{"compound": "AsBi2Te", "space_group": "R-3m", "system": "(10-10) facet, 7.8-Å-thick slab", "method": "DFT (PBEsol)", "remark": "doubtful", "density of states N(E) averaged over approximately E_F ± 0.2 eV [states/eV per atom]": 0.470}
{"compound": "GaSe", "space_group": "C2/m", "method": "r²SCAN+D3(BJ)", "average layer-to-layer distance [angstrom]": 7.073}
{"compound": "BrCl2Rb", "space_group": "R-3m", "system": "V_Cl[0], 48-atom cell, chemical potentials of the pure elements", "method": "r2SCAN meta-GGA", "E_form [eV]": 1.31}
{"compound": "hexagonal diamond Si", "space_group": "P63/mmc", "system": "Mn substituting for Si, 1 in 72", "method": "DFT (PBEsol)", "remark": "doubtful", "ΔE_sub [eV]": 2.26}
{"compound": "PtTa2", "space_group": "I4/mcm", "system": "(101) facet, 12.0-Å-thick slab", "method": "DFT (PBEsol)", "density of states N(E) averaged over approximately E_F ± 0.2 eV [states/eV per atom]": 0.936}
{"compound": "CoFe4MnNi2", "space_group": "P2/m", "system": "Co_Fe[0] (next to 4 Fe, 4 Mn and 4 Ni), 32-atom cell, chemical potentials of the pure elements", "method": "HSE06 hybrid DFT", "remark": "doubtful: it includes the strain energy of another functional's geometry", "E_form [eV]": -0.95}
{"compound": "Br4ITl5", "space_group": "C2/m", "system": "(100) facet, 20.3-Å-thick slab", "method": "DFT (PBEsol)", "electron affinity (EA) [eV]": 3.21}
{"compound": "Cd3Hg3SeTe5", "space_group": "Pmm2", "system": "V_Hg[0] (site 3 of 3), 24-atom cell, chemical potentials of the pure elements", "method": "DFT (PBEsol)", "E_form [eV]": 1.97}